Calculated properties

| crystal | space group | case | method | remark | result |
|---|---|---|---|---|---|
| amorphous In-Ga-Zn oxide (In:Ga:Zn = 1:1:2) | - | O atom (bonded to 3 In and 1 Zn; 3.89 Å from the defect) at interstitial H (charge +1; as a hydroxyl; nearest metals Zn at 2.5 Å, Zn at 2.6 Å, In at 2.7 Å, In at 2.8 Å and Ga at 2.9 Å) | HSE06 on r2SCAN geometries | such values missed their lab check; a learned potential made the glass; includes a lasting rearrangement of the glass | ¹⁷O quadrupolar coupling constant C_Q -3.14 MHz |
| first intermediate in the aqueous cleavage of the Ge-O bond of Ge(OGeH3)(OH)2-OGeH3 (a cluster model of GeO2) by H2O2 (keeping its O-O bond) | - | 3 further explicit waters, etchant at 1 mol/L, associative path; at this point: adduct | B3LYP-D4/C-PCM | - | Ge–O distance to the leaving group 1.780 Å |
| AlCl3 on Ir(111) | - | - | RPBE//rev-vdW-DF2 | the same calculation in rev-vdW-DF2 missed its lab check on binding energies | ΔG$_{ads}$ (harmonic approximation, 200 °C, 10 Pa) 0.45 eV; ΔG$_{ads}$ (harmonic approximation, 300 °C, 10 Pa) 0.70 eV; ΔG$_{ads}$ (harmonic approximation, 400 °C, 10 Pa) 0.95 eV |
| bare tungsten(110) versus amorphous SiO$_{2}$, OH coverage 4.1 nm⁻² | - | initial uptake of (benzene)(1,3-cyclohexadiene)ruthenium with no inhibitor, 10 Pa precursor partial pressure | transition-state theory on rev-vdW-DF2//r2SCAN+rVV10 (no better than guessing on published processes) | this method missed its lab check on sticking probabilities; first steps on ideal surfaces, not a film's selectivity; one patch of a glass that a learned potential made; the limits are for a further step that takes 1 s or no time; the slab has a lower form; this approach missed its lab check on selectivity; uptake on SiO2 may be too low; uptake on W(110) may be too high | lower estimate of log10 of the relative uptake rate, W(110) vs. SiO$_{2}$, at T = 150 °C 2.7; lower estimate of log10 of the relative uptake rate, W(110) vs. SiO$_{2}$, at T = 250 °C 3.2; lower estimate of log10 of the relative uptake rate, W(110) vs. SiO$_{2}$, at T = 350 °C 3.6; orders of magnitude by which uptake on W(110) is faster than on SiO$_{2}$ at 150 °C, upper limit 6.0; orders of magnitude by which uptake on W(110) is faster than on SiO$_{2}$ at 250 °C, upper limit 8.6; orders of magnitude by which uptake on W(110) is faster than on SiO$_{2}$ at 350 °C, upper limit 10.3 |
| cubic BAs (boron arsenide) | F$\bar{4}$3m, #216 | Frank partial bounding an extrinsic stacking fault, (111) stacking fault bounded by 1/3⟨111⟩ partials running along ⟨110⟩, minimum-energy core found, arrayed dipoles with a core-to-core spacing of 17 Å | HSE06 on r2SCAN geometries | this method missed its lab check; the cell has little or no gap, so it may not be converged | highest occupied level relative to the bulk VBM, over both cores (bulk band gap 1.84 eV) 0.90 eV; lowest unoccupied state above the bulk valence band maximum, over both dislocation cores, for a bulk band gap of 1.84 eV 1.21 eV |
| Rh(CH$_{3}$C(O)CHC(CH$_{2}$)O)(C$_{2}$H$_{4}$)$_{2}$ adsorbed on the Rh(211) surface | - | - | rev-vdW-DF2 | - | net adsorbate charge (Bader partitioning of the electron density) -0.74 e; ΔΦ upon adsorption (1 adsorbate per 1.78 nm²) -0.52 eV; highest harmonic wavenumber of the adsorbate 3087 1/cm |
| amorphous Ga-Zn-O with Ga:Zn = 1:1 | - | O atom (bonded to 3 Ga at 1.84 to 1.96 Å), defect-free quenched configuration #2 | r2SCAN with semicore states | such values missed their lab check; a learned potential made the glass | ¹⁷O quadrupolar coupling constant C_Q 3.89 MHz |
| bridged organosilica glass (SiCOH) with 25% CH$_{2}$ and 75% O bridges (simulated as Si$_{32}$C$_{16}$O$_{48}$H$_{32}$) | - | reaction Si-O + HF → Si-F + H-O of one molecule with one Si-O bond, single typical site: bond length 1.63 Å, Si under attack with 4 O neighbors, departing O with 2 Si neighbors and a bond angle of 144° | rev-vdW-DF2 on r2SCAN+rVV10 geometries | the same calculation in r2SCAN+rVV10 missed its lab check on reaction energies; the glass is a bond-switching model | reaction energy relative to the gas-phase molecule and the pristine glass (negative = exothermic) 0.55 eV |
| the gas-phase dissociative ionization e⁻ + Rh(O)H2 → Rh(O)H⁺ + H + 2 e⁻ | - | - | CCSD(T)//ωB97X-D3(BJ) | not checked against measurements; some of this molecule's thresholds have a large triples correction | thermodynamic threshold (T = 0 K) 11.64 eV |
| monoclinic (P21/c) HfO2 with Zr on 25% of the cation sites, with the dopants filling adjacent cation planes in turn, normal to the polar phase's b axis | - | stress-free, Hf24Zr8O64 cell | DFT-LDA | - | smallest pseudocubic lattice constant 5.057 Å; intermediate pseudocubic lattice constant 5.152 Å; longest cell edge in the pseudocubic setting 5.220 Å |
| clean Si(001)-2×1 covered by a two-atomic-layer Ge overlayer | - | reaction PH3(g) → PH2* + H* (dissociative adsorption) at the two atoms of one dimer (bare Ge and bare Ge), 2.36 nm² supercell | HSE06-D3(BJ)//r2SCAN+rVV10 | r2SCAN+rVV10 missed its lab check on barriers | activation energy from the adsorbed state 1.09 eV; apparent barrier referenced to separated reactants -0.09 eV; reverse activation barrier E$_{a}$(rev) 1.51 eV |
| gas-phase dissociation TiCl3(OiPr) → TiCl2(OiPr) + Cl | - | - | ωB97M-V//ωB97X-D3(BJ) | not checked against measurements | bond strength (BDE, 0 K) 3.82 eV |
| rhombohedral barium titanate | R3m, #160 | Cl-on-O substitution | DD-RSH-CAM | this charge state isn't settled | d$_{min}$(Cl–Ti), q = +1 2.36 Å; distance of the Cl atom from the lattice site, charge +1 0.07 Å; d$_{min}$(Cl–Ti), q = 0 2.35 Å; distance of the Cl atom from the lattice site, charge 0 0.05 Å |
| disordered RuO2 layer on Ru(0001), with 3.8 OH per nm² (a model of ruthenium's native oxide) | - | reaction O-H* + RuO4 → O* and (RuO4·H)*, 1.57 nm² cell, gas at 10 Pa | transition-state theory on r2SCAN+rVV10 | this method missed its lab check on sticking probabilities; a structure isn't fully relaxed; includes a rearrangement of the surface; its electronic state is in doubt; one patch of a glass that a learned potential made; other bonds change too; with estimated vibrations | log10(A / s⁻¹) for the reaction from the adsorbed state at 250 °C 13.0; log10 of the surface reaction rate constant relative to the adsorbed state, k in s⁻¹, T = 250 °C 4.6 |
| amorphous phase of In-Ga-Zn-O with 1:2:1 cation stoichiometry | - | O atom (bonded to 2 In and 2 Zn at 2.05 to 2.19 Å), defect-free quenched configuration #4 | HSE06 on r2SCAN geometries | such values missed their lab check; a learned potential made the glass; the sign means little, as η is near 1 | ¹⁷O quadrupolar coupling constant C_Q -2.09 MHz |
| amorphous In-Zn-O with In:Zn = 1:5 | - | O atom (bonded to 2 In and 2 Zn; 2.83 Å from the defect) at an O vacancy holding two H (charge +2; as one H on metal and a hydroxyl; the missing O was bonded to 3 In; nearest metals In at 2.1 Å, In at 2.2 Å, In at 2.9 Å, Zn at 3.5 Å and In at 3.6 Å) | HSE06 on r2SCAN geometries | such values missed their lab check; a learned potential made the glass; the sign means little, as η is near 1 | ¹⁷O quadrupolar coupling constant C_Q -2.05 MHz |
| gaseous Fe(CO)3 | - | name: tricarbonyliron | ωB97M-V without VV10//ωB97X-D3(BJ) | not checked against measurements | rotationally averaged electronic polarisability in the static limit 12.6 Å^3 |
| reaction SiCl4* → SiCl3* + Cl* on Si-terminated tetragonal MoSi2(112) precovered with 3.2 CH per nm² | - | supercell area of 1.24 nm² | optB88-vdW//rev-vdW-DF2 | the same calculation in rev-vdW-DF2 missed its lab check on clean surfaces' barriers; the saddle is mainly another motion than the bond's breaking | transition-state energy relative to the adsorbed reactant 0.36 eV; reverse activation barrier from the separately adsorbed products 2.22 eV; E$_{TS}$ relative to the gas-phase reactant -0.22 eV; TS energy shift, covered minus clean surface, gas-referenced -0.58 eV |
| monoclinic InGaZnO$_{4}$ (IGZO) | P2/m, #10 | Cr-on-Ga substitution, no cation disorder, net spin moment per supercell 2 μB in charge state +1 and 3 μB in charge state 0 | DD-r2SCAN + one-dimensional multiphonon theory with HSE06 coupling | other routes probably dominate; depends on where the coupling is taken; such values missed their lab check badly, and real capture can be far faster | direct multiphonon electron capture cross-section at 300 K, charge state +1 3.3e-17 cm² |
| gaseous RhFCl2⁻ | - | quartet, anion of: dichlorofluororhodium | B2GP-PLYP-D3(BJ)//ωB97X-D3(BJ) | a ground state's spin is unsure; an electronic state is unsure | E$_{elec}$(S = 1/2) − E$_{elec}$(S = 3/2) 0.01 eV |
| methylated amorphous SiO$_{2}$ with 2.8 Si-CH$_{3}$/nm² and 1.4 OH/nm² (model of SiOCH) | - | reaction O-H* + SiH2I2 → O-SiH2I* + HI at a full inhibitor layer of (dimethylamino)trimethylsilane (bound by SiMe3(NMe2) + H* → SiC3H9* + C2H7N; 0.7 per nm²), 1.45 nm² surface unit cell, gas-phase pressure of 10 Pa | transition-state theory on HSE06-D3(BJ)//r2SCAN+rVV10 | not checked against measurements; one patch of a glass that a learned potential made; the slab may have a lower form; with estimated vibrations | log10 of the site-normalized net reaction rate in s⁻¹ at 250 °C, with competing channels neglected -8.3; log10 of the site-normalized net reaction rate in s⁻¹ at 400 °C, with competing channels neglected -6.6; log10 of the site-normalized net reaction rate in s⁻¹ at 550 °C, with competing channels neglected -5.6 |
| amorphous phase of In-Ga-Zn-O with 1:4:1 cation stoichiometry | - | Ga atom (bonded to 4 O at 1.85 to 1.89 Å), defect-free quenched configuration #2 | LAK on r2SCAN geometries | such values missed their lab check; a learned potential made the glass | ⁷¹Ga quadrupolar coupling constant C_Q -8.0 MHz |
| an antiparallel bilayer of HfS2 midway between AbC AcB and AbC BaC stacking | - | sites lettered from the bottom, anions in capitals, doped by two symmetric gates, carriers at 300 K, atoms held fixed | r2SCAN+rVV10 | not checked against measurements | electronic free energy relative to AbC AcB stacking with 3×10¹³ electrons per cm² 11.56 meV per unit cell |
| complex-formation step [Au(H$_{2}$O)$_{2}$]⁺ + C$_{6}$H$_{4}$N$_{3}$⁻ → [Au(C$_{6}$H$_{4}$N$_{3}$)(H$_{2}$O)] + H$_{2}$O in aqueous medium | - | ligand, in any protonation state: benzotriazole | r2SCAN-D4/SMD//B3LYP-D4 with no outer waters | the same calculation in ωB97M-V/SMD missed its lab check; the method's mean absolute error on like measurements is 8.8 log units | common logarithm of the equilibrium binding constant at 25 °C 20.4 |